compound & symmetry & theory & remark & result \\
\hline
triclinic Ag2 Cr1 F8 & P-1, no. 2 & r²SCAN & - & site magnetic moment (max.) 1.41 μB; saturation magnetic polarisation Js 0.00 T; ferromagnetic stabilization energy relative to the lowest competing magnetic order -63 meV per magnetic atom \\
tetragonal Co3 Ga2 Mn3 & P-4m2, no. 115 & r²SCAN & - & site magnetic moment (max.) 3.38 μB; saturation magnetic polarisation Js 0.73 T; magnitude of the spin polarisation of the Fermi-level density of states 74 %; ferromagnetic stabilization energy relative to the lowest competing magnetic order -104 meV per magnetic atom \\
orthorhombic Ge1 Ir1 O4 & Cmmm, no. 65 & r²SCAN & the magnetic order is undecided & site magnetic moment (max.) 0.36 μB; saturation magnetic polarisation Js 0.00 T; magnitude of the spin polarisation of the Fermi-level density of states 0.00 %; ferromagnetic stabilization energy relative to the lowest competing magnetic order -4 meV per magnetic atom \\
orthorhombic O4 V1 Zn2 & Imma, no. 74 & r2SCAN+U & - & site magnetic moment (max.) 0.80 μB; saturation magnetic polarisation Js 0.00 T; ferromagnetic stabilization energy relative to the lowest competing magnetic order -7 meV per magnetic atom \\